Calculated properties

| formula | case | functional | remark | result |
|---|---|---|---|---|
| an N dangling bond (backed by three Ga) near the interface of SiO2 on the polar faces of Al0.25Ga0.75N | 0.9 Å into the Al0.25Ga0.75N from interface 2, the N face, (000-1), of Al0.25Ga0.75N against SiO2, total charge 0, reaction: N• + H2 → N-H + H | r2SCAN | one path at one site in one model; a route with other bond changes is lower; a higher saddle may be missing; not checked against measurements | transition-state energy relative to the isolated neutral dangling bond and gas-phase H2 1.08 eV |
| SiO2 on fully strained Si0.5Ge0.5(001) (a∥ = a_Si) | Si dangling bond (backed by two Si and one Ge, a centre of the Pb family) near the interface, 0.9 Å into the Si0.5Ge0.5 from interface 1, total charge 0, reaction: Si• + H2 → Si-H + H | r2SCAN+rVV10 | one path at one site in one model; the released atom ends up bonded, not free; the same calculation in HSE06 missed its lab check | transition-state energy relative to the isolated neutral dangling bond and gas-phase H2 1.11 eV; reaction energy referenced to isolated reactants, with the products fully separated 1.22 eV |
| near-interface Ga dangling bond with three N back-bonds at SiO2/GaN(1-100) | 0.7 Å into the GaN from interface 1, total charge 0, reaction: Ga• + H2 → Ga-H + H | LC-ωPBE | one path at one site in one model; a doubtful saddle; no saddle lies above both ends; not checked against measurements | transition-state energy relative to the isolated neutral dangling bond and gas-phase H2 1.27 eV |
| a Ga dangling bond (backed by three N) near the interface of Si3N4 on the polar faces of GaN | 0.6 Å into the GaN from interface 1, the Ga face, (0001), of GaN against Si3N4, total charge 0, reaction: Ga• + H2 → Ga-H + H | LC-ωPBE | one path at one site in one model; a route with other bond changes is lower; the released atom ends up bonded, not free; an end point may not be fully relaxed; more than one step, with one saddle converged; not checked against measurements | transition-state energy relative to the isolated neutral dangling bond and gas-phase H2 1.51 eV |